Al substituting for Ni (6-fold site) in ScNi5 [P6/mmm] (3.33% Al) was studied in r2SCAN (remark: doubtful), where its total spin magnetic moment of the cell equals 9.142 Bohr magnetons.
Within r2SCAN, Sn incorporated on the Te sublattice (Sn_Te) in wurtzite cadmium telluride [P6_3mc, No. 186] (1 in 18) is found to have a total spin magnetic moment of the cell of 2 Bohr magnetons and a highest spin magnetic moment among all atomic sites of 0.435 Bohr magnetons.
Zn incorporated on the Ga sublattice (Zn_Ga) (site 2 of 2) in orthorhombic BaGa4O7 (barium gallium oxide) [Pmn2_1, No. 31] (1 in 16) was studied in mBEEF, where its total spin magnetic moment of the cell equals 1.001 Bohr magnetons and its highest spin magnetic moment among all atomic sites equals 0.313 Bohr magnetons.
Within DD-r2SCANH, Ti incorporated on the Mo sublattice (Ti_Mo) in scheelite-type calcium molybdate (1 in 8) is found to have a total spin magnetic moment of the cell of 2 Bohr magnetons.
Within DD-RSH-CAM, S substituting for N (site 1 of 2) in CoN2O2I [Pnma] (1 in 16) is found to have a total spin magnetic moment of the cell of 1 Bohr magnetons.
Within PBEsol, W substituting for Mo in MoMn2Ga [P4/mmm] (12.5% W) (remark: doubtful) is found to have a total spin magnetic moment of the cell of 5.109 Bohr magnetons.
Zr incorporated on the vanadium sublattice (Zr_V) in paramontroseite vanadium dioxide (1 in 8) was studied in HSE03, where its total spin magnetic moment of the cell equals 7 Bohr magnetons.
A neutral Sb vacancy (V_Sb) (site 2 of 2) in monoclinic In2Al5As5Sb2 [Cm, No. 8] (42-atom cell) was studied in TM (remark: doubtful), where its total spin magnetic moment of the cell equals 0.996 Bohr magnetons.
Zn substituting for Pd (site 3 of 4) in Cr2MnPd9 [P4/mmm] (1 in 36) was studied in r2SCAN (remark: doubtful), where its total spin magnetic moment of the cell equals 44.82 Bohr magnetons.
Within AM05, Ru incorporated on the Al sublattice (Ru_Al) in 2H-cuprous aluminate [P6_3/mmc, No. 194] (25% Ru) (remark: doubtful: the moment doesn't fit the electron count, so bands are partly filled on this k-mesh) is found to have a total spin magnetic moment of the cell of 0.795 Bohr magnetons and a highest spin magnetic moment among all atomic sites of 0.729 Bohr magnetons.
Within r2SCAN+rVV10, As incorporated on the O sublattice (As_O) (next to 1 Ni) in rhombohedral Ba3NiO4 (barium nickel oxide) [R-3c, No. 167] (1 in 16) is found to have a total spin magnetic moment of the cell of 7 Bohr magnetons and a highest spin magnetic moment among all atomic sites of 1.406 Bohr magnetons.
Co incorporated on the Li sublattice (Co_Li) (site 1 of 3) in rhombohedral Li7TaO6 (lithium tantalum oxide) [R3, No. 146] (1 in 14) was studied in PBEsol, where its total spin magnetic moment of the cell equals 2 Bohr magnetons and its highest spin magnetic moment among all atomic sites equals 1.915 Bohr magnetons.
Within r2SCAN+rVV10, Mn incorporated on the Li sublattice (Mn_Li) in orthorhombic KLi2As (potassium lithium arsenide) [Pmmn, No. 59] (1 in 32) (remark: doubtful: the moment doesn't fit the electron count, so bands are partly filled on this k-mesh) is found to have a total spin magnetic moment of the cell of 4.25 Bohr magnetons and a highest spin magnetic moment among all atomic sites of 4.014 Bohr magnetons.
Mn incorporated on the Cu sublattice (Mn_Cu) in stannite-type Cu2HgSnSe4 (1 in 8) was studied in PBEsol (remark: doubtful: the moment doesn't fit the electron count, so bands are partly filled on this k-mesh), where its total spin magnetic moment of the cell equals 4.37 Bohr magnetons and its highest spin magnetic moment among all atomic sites equals 4.017 Bohr magnetons.
Within v2-sregTM, a neutral Li vacancy in RbLiBr2 [Immm] (40-atom cell) is found to have a total spin magnetic moment of the cell of 1 Bohr magnetons and a highest spin magnetic moment among all atomic sites of 0.328 Bohr magnetons.
N incorporated on the O sublattice (N_O) in rock-salt zinc(II) oxide [Fm-3m, No. 225] (25% N) was studied in optB88-vdW (remark: doubtful), where its total spin magnetic moment of the cell equals 0.307 Bohr magnetons and its highest spin magnetic moment among all atomic sites equals 0.145 Bohr magnetons.
Within PBEsol, Cd incorporated on the Na sublattice (Cd_Na) in cubic Fr2NaRhF6 (francium sodium rhodium fluoride) [Fm-3m, No. 225] (1 in 4) (remark: doubtful) is found to have a total spin magnetic moment of the cell of 0.407 Bohr magnetons and a highest spin magnetic moment among all atomic sites of 0.073 Bohr magnetons.
Ti substituting for W in wolframite-type MgWO4 [P2/c] (1 in 8) was studied in PBEsol, where its total spin magnetic moment of the cell equals 2 Bohr magnetons and its highest spin magnetic moment among all atomic sites equals 0.507 Bohr magnetons.
A neutral N vacancy (V_N) (site 1 of 2) in orthorhombic Al4N3P [Cmc2_1, No. 36] (48-atom cell) was studied in r2SCAN, where its total spin magnetic moment of the cell equals 1 Bohr magnetons and its highest spin magnetic moment among all atomic sites equals 0.058 Bohr magnetons.
A neutral Pd vacancy (V_Pd) in orthorhombic KNaPdS2 (potassium sodium palladium sulfide) [Cmc2_1, No. 36] (50-atom cell) was studied in PBEsol (remark: doubtful: the moment doesn't fit the electron count, so bands are partly filled on this k-mesh), where its total spin magnetic moment of the cell equals 1.878 Bohr magnetons and its highest spin magnetic moment among all atomic sites equals 0.162 Bohr magnetons.
A neutral Cd-on-Cl antisite (Cd_Cl) in trigonal TlCdCrCl6 (thallium cadmium chromium chloride) [P312, No. 149] (27-atom cell) was studied in r2SCAN, where its total spin magnetic moment of the cell equals 10 Bohr magnetons and its highest spin magnetic moment among all atomic sites equals 3.507 Bohr magnetons.
A neutral Rb vacancy (V_Rb) in cubic Rb2SeCl6 [Fm-3m, No. 225] (36-atom cell) was studied in r2SCAN, where its total spin magnetic moment of the cell equals 1 Bohr magnetons and its highest spin magnetic moment among all atomic sites equals 0.038 Bohr magnetons.
Within r2SCAN, a neutral In vacancy (site 3 of 6) in In6N4PAs [P3m1] (36-atom cell) (remark: doubtful) is found to have a total spin magnetic moment of the cell of 0.366 Bohr magnetons and a highest spin magnetic moment among all atomic sites of 0.063 Bohr magnetons.
Within rev-vdW-DF2, a neutral Y interstitial in YHBrI [R3m] (28-atom cell) is found to have a total spin magnetic moment of the cell of 1 Bohr magnetons and a highest spin magnetic moment among all atomic sites of 0.329 Bohr magnetons.